Compound & System & Method & Remark & Result \\
\hline
Si dangling bond back-bonded to three O atoms near the SiO$_2$/Si(110) interface & 4.3 Å into the amorphous SiO2 from interface 2, total charge 0, reaction: Si• + NH3 → Si-NH2 + H & LC-ωPBE & one path at one site in one model; the bonds that change differ from those named; an end point may not be fully relaxed; not checked against measurements & energy of the transition state relative to the neutral dangling bond alone and NH3 in the gas 0.48 eV; energy of the final state relative to the neutral dangling bond alone and NH3 in the gas -0.02 eV \\
near-interface Si dangling bond with three Si back-bonds at HfO$_2$/Si(001) & 0.6 Å into the Si from interface 1, the upper (001) face of Si against HfO2, total charge 0, reaction: Si• + NH3 → Si-NH2 + H & LC-ωPBE & one path at one site in one model; the bonds that change differ from those named; the released atom ends up bonded, not free; not checked against measurements & energy of the transition state relative to the neutral dangling bond alone and NH3 in the gas 1.57 eV \\
SiO$_2$ on Si$_{0.5}$Ge$_{0.5}$(001) coherently strained to Si & Si dangling bond (backed by two Si and one Ge, a centre of the Pb family) near the interface, 0.9 Å into the Si0.5Ge0.5 from interface 1, total charge 0, reaction: Si• + NH3 → Si-NH2 + H & r2SCAN & one path at one site in one model; the bonds that change differ from those named; the released atom ends up bonded, not free; may include a change elsewhere in the stack; not checked against measurements & energy of the transition state relative to the neutral dangling bond alone and NH3 in the gas 0.58 eV \\
Si dangling bond (two O neighbors and one Si neighbor) near the interface between SiO$_2$ and Si$_{0.75}$Ge$_{0.25}$(110) pseudomorphically strained to Si & 1.4 Å into the amorphous SiO2 from interface 1, total charge 0, reaction: Si• + NH3 → Si-NH2 + H & HSE06 & one path at one site in one model; the bonds that change differ from those named; the released atom ends up bonded, not free; only one step of a longer route, starting from an intermediate; not checked against measurements & energy of the transition state relative to the neutral dangling bond alone and NH3 in the gas 0.57 eV \\